DFT results

zirconium hafnium lanthanum oxide glass (Hf/(Zr+Hf+La) = 0.25, La/(Zr+Hf+La) = 0.23)
functional: r²SCAN+rVV10
remark: a learned potential made the glass
specific heat capacity in the harmonic approximation at 100 K: 0.154 J/g·K
specific heat capacity in the harmonic approximation at 150 K: 0.231 J/g·K
specific heat capacity in the harmonic approximation at 200 K: 0.290 J/g·K
specific heat capacity in the harmonic approximation at 250 K: 0.333 J/g·K
specific heat capacity in the harmonic approximation at 300 K: 0.363 J/g·K
specific heat capacity in the harmonic approximation at 400 K: 0.401 J/g·K

SiBaON glass (27.4 at.% Si, 16.1 at.% Ba, 27.7 at.% O and 28.8 at.% N)
functional: r²SCAN+rVV10
remark: a learned potential made the glass
Cahill-Watson-Pohl minimum thermal conductivity at T = 300 K: 0.85 W/m·K
Cahill-Pohl minimum thermal conductivity at high temperature: 0.94 W/m·K
compressional wave velocity: 5.05 km s⁻¹
transverse acoustic velocity: 2.71 km s⁻¹

amorphous Ge26Se40Te34
functional: r²SCAN+rVV10
remark: a learned potential made the glass; this method failed its lab check; its conductivities tend to be low
Allen-Feldman thermal conductivity at 100 K: 0.123 W/m·K
Allen-Feldman thermal conductivity at 150 K: 0.128 W/m·K
Allen-Feldman thermal conductivity at 200 K: 0.130 W/m·K
Allen-Feldman thermal conductivity at 250 K: 0.132 W/m·K
Allen-Feldman thermal conductivity at 400 K: 0.133 W/m·K
Allen-Feldman thermal conductivity at 500 K: 0.133 W/m·K

tantalum silicon germanium oxide glass (Si/(Ta+Si+Ge) = 0.18, Ge/(Ta+Si+Ge) = 0.08)
functional: r²SCAN+rVV10
remark: a learned potential made the glass
density: 6.25 g cm⁻³

amorphous Ge43Te38Se19
functional: r²SCAN+rVV10
remark: a learned potential made the glass; this method failed its lab check; its conductivities tend to be low
Allen-Feldman thermal conductivity at 100 K: 0.148 W/m·K
Allen-Feldman thermal conductivity at 150 K: 0.155 W/m·K
Allen-Feldman thermal conductivity at 200 K: 0.158 W/m·K
Allen-Feldman thermal conductivity at 250 K: 0.159 W/m·K
Allen-Feldman thermal conductivity at 400 K: 0.161 W/m·K
Allen-Feldman thermal conductivity at 500 K: 0.161 W/m·K

tin silicon zinc oxide glass (Si/(Sn+Si+Zn) = 0.16, Zn/(Sn+Si+Zn) = 0.14)
functional: r²SCAN+rVV10
remark: a learned potential made the glass; this method failed its lab check; its conductivities tend to be low
Allen-Feldman thermal conductivity at 100 K: 0.404 W/m·K
Allen-Feldman thermal conductivity at 150 K: 0.533 W/m·K
Allen-Feldman thermal conductivity at 200 K: 0.621 W/m·K
Allen-Feldman thermal conductivity at 250 K: 0.682 W/m·K
Allen-Feldman thermal conductivity at 400 K: 0.778 W/m·K
Allen-Feldman thermal conductivity at 500 K: 0.807 W/m·K

LaHfO glass (atomic ratio La:Hf:O = 18.2:18.2:63.6), H_i
functional: DFT-HSE06
remark: this method missed its lab check; a learned potential made the glass; only 3 of 6 sites gave a value
standard deviation of the vertical 0 → +1 trap level above the valence band edge, taken over sites: 0.17 eV

amorphous Ti83Pb17 oxide
functional: r²SCAN+rVV10
remark: a learned potential made the glass
specific heat capacity in the harmonic approximation at 500 K: 0.599 J/g·K
specific heat capacity in the harmonic approximation at 600 K: 0.620 J/g·K

niobium titanium tantalum oxide glass (Ti/(Nb+Ti+Ta) = 0.21, Ta/(Nb+Ti+Ta) = 0.13)
functional: r²SCAN+rVV10
remark: a learned potential made the glass
Cahill-Watson-Pohl minimum thermal conductivity at T = 300 K: 0.85 W/m·K
Cahill-Pohl minimum thermal conductivity at high temperature: 0.93 W/m·K
compressional wave velocity: 4.65 km s⁻¹
transverse acoustic velocity: 2.56 km s⁻¹

Ni-B-W glass (28 at.% B and 22 at.% W, balance Ni)
functional: DFT-r2SCAN
remark: a learned potential made the glass; this method failed its lab check
thermal conductivity (electron + phonon) at 600 K: 9.46 W/m·K

tantalum titanium zirconium oxide glass (Ti/(Ta+Ti+Zr) = 0.33, Zr/(Ta+Ti+Zr) = 0.28)
functional: r²SCAN with HSE06's shift
remark: a learned potential made the glass
calculated Tauc gap: 4.291 eV
refractive index at a wavelength of 633 nm: 2.238

Se-S-Ge-Ag glass (22 at.% S, 20 at.% Ge and 11 at.% Ag, balance Se)
functional: r²SCAN+rVV10
remark: a learned potential made the glass
density: 4.37 g cm⁻³

B-Mo-W-Ti glass (34 at.% Mo, 16 at.% W and 10 at.% Ti, balance B)
functional: DFT-r2SCAN
remark: a learned potential made the glass; not converged
Seebeck coefficient α (T = 300 K): -0.9 μV/K

Mo-B-Al-W glass (24 at.% B, 18 at.% Al and 6 at.% W, balance Mo)
functional: DFT-r2SCAN
remark: a learned potential made the glass
density: 8.476 g cm⁻³
average atomic coordination: 11.903
mean bond length ⟨d⟩: 2.675 angstrom
energy of formation: -0.037 eV/atom

tin indium zirconium germanium oxide glass (In/(Sn+In+Zr+Ge) = 0.35, Zr/(Sn+In+Zr+Ge) = 0.14, Ge/(Sn+In+Zr+Ge) = 0.06)
functional: r²SCAN+rVV10
remark: a learned potential made the glass
specific heat capacity in the harmonic approximation at 500 K: 0.451 J/g·K
specific heat capacity in the harmonic approximation at 600 K: 0.466 J/g·K

amorphous Zn48Hf26Sn16Ga10 oxide
functional: r²SCAN with HSE06's shift
remark: a learned potential made the glass
refractive index at a wavelength of 633 nm: 2.014